Compound, Symmetry, Theory, Shortest center-to-vertex distance in the Ta coordination polyhedron [angstrom], Longest Ta–neighbour distance in the first coordination sphere [angstrom]
TaNbO5, "P2_1/m, monoclinic", DFT-PBE, 1.844, 2.219